At the r2SCAN level, TiAl3-type NbGa3 (spin-orbit: if heavy) shows a phonon-limited resistivity at 300 K along the most conductive direction (r2SCAN, with any spin-orbit correction) of 24.76 micro-ohm cm, a resistivity anisotropy ρ_max/ρ_min (r2SCAN, with any spin-orbit correction) of 1.06, a phonon-limited resistivity at 77 K from the Ziman formula (r2SCAN, including any spin-orbit correction) of 3.05 micro-ohm cm, a r2SCAN phonon-limited temperature coefficient of resistivity α at 300 K with any correction for spin-orbit coupling of 0.379 % per K, a Drude momentum relaxation time of electrons at 300 K in r2SCAN, with any spin-orbit coupling correction included of 42.6 fs and a plasma frequency ωp (r²SCAN, with any spin-orbit correction) of 2.13 eV. At the r2SCAN level, Ti2Zn3Al3 (space group Pmmm) (spin-orbit: if heavy) shows a phonon-limited resistivity at 300 K along the most conductive direction (r2SCAN, with any spin-orbit correction) of 8.63 micro-ohm cm, a resistivity anisotropy ρ_max/ρ_min (r2SCAN, with any spin-orbit correction) of 1.20, a phonon-limited resistivity at 77 K from the Ziman formula (r2SCAN, including any spin-orbit correction) of 0.87 micro-ohm cm, a r2SCAN phonon-limited temperature coefficient of resistivity α at 300 K with any correction for spin-orbit coupling of 0.400 % per K, a Drude momentum relaxation time of electrons at 300 K in r2SCAN, with any spin-orbit coupling correction included of 22.8 fs and a plasma frequency ωp (r²SCAN, with any spin-orbit correction) of 4.77 eV. According to r2SCAN, Sc2ZnB6 (space group Pmma, no. 51) (spin-orbit: if heavy) has a phonon-limited resistivity at 300 K along the most conductive direction (r2SCAN, with any spin-orbit correction) of 8.10 micro-ohm cm, a resistivity anisotropy ρ_max/ρ_min (r2SCAN, with any spin-orbit correction) of 3.02, a phonon-limited resistivity at 77 K from the Ziman formula (r2SCAN, including any spin-orbit correction) of 0.65 micro-ohm cm, a temperature coefficient of the phonon-limited resistivity at 300 K of 0.532 % per K, a Drude momentum relaxation time of electrons at 300 K in r2SCAN, with any spin-orbit coupling correction included of 20.2 fs and a plasma frequency ωp (r²SCAN, with any spin-orbit correction) of 4.23 eV. At the r2SCAN level, CaYAl6 (space group P4/mmm, no. 123) (spin-orbit: if heavy) shows a phonon-limited resistivity at 300 K along the most conductive direction (r2SCAN, with any spin-orbit correction) of 12.14 micro-ohm cm, a resistivity anisotropy ρ_max/ρ_min (r2SCAN, with any spin-orbit correction) of 1.00, a phonon-limited resistivity at 77 K from the Ziman formula (r2SCAN, including any spin-orbit correction) of 1.43 micro-ohm cm, a r2SCAN phonon-limited temperature coefficient of resistivity α at 300 K with any correction for spin-orbit coupling of 0.379 % per K, a Drude momentum relaxation time of electrons at 300 K in r2SCAN, with any spin-orbit coupling correction included of 12.6 fs and a plasma frequency ωp (r²SCAN, with any spin-orbit correction) of 5.66 eV.